DFT results

We ran optB88-vdW//rev-vdW-DF2 on the reaction NH2* → NH* + H* on Si-terminated tetragonal MoSi2(112) (remark: the same calculation in rev-vdW-DF2 missed its lab check) and found that its activation barrier relative to the adsorbed reactant is 1.73 eV. When the dissociation of adsorbed BF2 into adsorbed BF and F on B-precovered Mo(321) (23.4 B atoms per nm²) (slab area 1.11 × 10⁻¹⁴ cm² per cell) is calculated with RPBE//rev-vdW-DF2 (remark: the layer has a lower arrangement that the search missed; the barrier may be too high, as the path starts above the reactants' lowest state; the surface itself rearranges; the layer rearranges into a lower form than its reference), the activation barrier relative to the adsorbed reactant is 1.03 eV and the transition-state destabilisation relative to the clean surface, both energies referenced to the gas (positive = less stable) is 0.50 eV. We ran RPBE//rev-vdW-DF2 on *CF3CHO → *CF3CO + *H over Ru(0001) and found that its activation barrier relative to the adsorbed reactant is 0.21 eV and its apparent activation barrier, referenced to the gas-phase reactant is -0.23 eV. When the reaction Mo(N(CH3)2)2(NH3)* → Mo(HN(CH3)2)(N(CH3)2)(NH2)* on Mo/N-terminated β-Mo2N(001) is calculated with r2SCAN+rVV10//rev-vdW-DF2 (remark: the same calculation in rev-vdW-DF2 missed its lab check; close to its periodic image, so may depend on the cell's size; further bonds break past the saddle), the activation barrier relative to the adsorbed reactant is 1.26 eV. We ran optB88-vdW//rev-vdW-DF2 on N2H4* → 2 NH2* on Cl-precovered Rh(111) (6.0 Cl/nm²) (in-plane cell area 1.01 nm²) (remark: the same calculation in rev-vdW-DF2 missed its lab check on clean surfaces' barriers; the barrier may be too low, as DFT didn't follow the whole path) and found that its activation barrier relative to the adsorbed reactant is 0.77 eV, its E_a,rev (from separately adsorbed products) is 1.37 eV and its transition-state destabilisation relative to the clean surface, both energies referenced to the gas (positive = less stable) is 0.13 eV. When the reaction Ru(tmm)(CO)2* → Ru(tmm)(CO)* + CO* on Ru/Si-terminated CsCl-type RuSi(110) (tmm: trimethylenemethane) is calculated with RPBE//rev-vdW-DF2, the activation barrier relative to the adsorbed reactant is 0.35 eV. We ran r2SCAN+rVV10//rev-vdW-DF2 on the formation of Al(N(CH3)2)* and Cl* from Al(N(CH3)2)Cl* on the Al-terminated (100) facet of RuAl (remark: the same calculation in rev-vdW-DF2 missed its lab check) and found that its activation barrier relative to the adsorbed reactant is 0.70 eV. We ran r2SCAN+rVV10//rev-vdW-DF2 on the reaction Al(dmap)* → Al* + dmap* on Al-terminated θ-CuAl2(001) (dmap: 1-dimethylamino-2-propoxide) (remark: the same calculation in rev-vdW-DF2 missed its lab check; DFT didn't follow the whole path) and found that its activation barrier relative to the adsorbed reactant is 1.08 eV. We ran r2SCAN+rVV10//rev-vdW-DF2 on the dissociation of SiCl2N(CH3)2* into SiClN(CH3)2* and Cl* on the Si-terminated TiSi(210) surface (lattice parameters b < c < a) (remark: the same calculation in rev-vdW-DF2 missed its lab check) and found that its activation barrier relative to the adsorbed reactant is 0.06 eV. When CNH* dissociation to NH* and C* over Si-terminated tetragonal WSi2 (112) is calculated with rev-vdW-DF2 (remark: this method missed its lab check; the surface itself rearranges; the barrier may be too low, as DFT didn't follow the whole path), the activation barrier relative to the adsorbed reactant is 0.96 eV. We ran r2SCAN+rVV10//rev-vdW-DF2 on the dissociation of adsorbed CH3CHCH2 into adsorbed CH3CHCH and H on the Co/Si-terminated CoSi(100) surface (remark: the same calculation in rev-vdW-DF2 missed its lab check; the slab's lower magnetic state isn't used) and found that its activation barrier relative to the adsorbed reactant is 0.95 eV and its apparent activation barrier, referenced to the gas-phase reactant is -0.52 eV. When the reaction CH2NCCH* → CHCNCH* + H* on Al/Co-terminated CoAl(110) is calculated with rev-vdW-DF2 (remark: this method missed its lab check), the activation barrier relative to the adsorbed reactant is 0.36 eV and the apparent activation barrier, referenced to the gas-phase reactant is -3.05 eV. We ran optB88-vdW//rev-vdW-DF2 on the reaction CH3(a) → CH2(a) + H(a) on PtSi(011), Si termination, b < a < c axis convention (remark: the same calculation in rev-vdW-DF2 missed its lab check) and found that its activation barrier relative to the adsorbed reactant is 1.95 eV. When dissociation of adsorbed HCN into CH* and N* on Al-terminated Al3Ta(110) is calculated with rev-vdW-DF2 (remark: this method missed its lab check), the activation barrier relative to the adsorbed reactant is 0.61 eV and the apparent activation barrier, referenced to the gas-phase reactant is -0.72 eV. We ran optB88-vdW//rev-vdW-DF2 on AlBrI2(ads) → AlBrI(ads) + I(ads) on Al-terminated γ-TiAl(110) (remark: the same calculation in rev-vdW-DF2 missed its lab check; the saddle is mainly another motion than the bond's breaking) and found that its activation barrier relative to the adsorbed reactant is 0.03 eV and its apparent activation barrier, referenced to the gas-phase reactant is -2.20 eV. We ran r2SCAN+rVV10//rev-vdW-DF2 on the reaction Ni(dmap)2* → Ni(dmap)* + dmap* on Ni(111) (dmap: 1-dimethylamino-2-propoxide) (remark: the same calculation in rev-vdW-DF2 missed its lab check; DFT didn't follow the whole path) and found that its activation barrier relative to the adsorbed reactant is 0.71 eV and its apparent activation barrier, referenced to the gas-phase reactant is -2.27 eV.